Within r2SCAN meta-GGA, Ca<sub>2</sub>Au<sub>15</sub>Bi<sub>2</sub> (No. 166) is found to have a mean Bader charge on calcium atoms of 1.52 e, a mean Bader charge on gold atoms of -0.26 e and a mean Bader charge on bismuth atoms of 0.41 e. Hg<sub>2</sub>MoO<sub>3</sub>(SeO<sub>3</sub>) (No. 57) was studied in r2SCAN meta-GGA, where its volume equals 15.8 Å3/atom.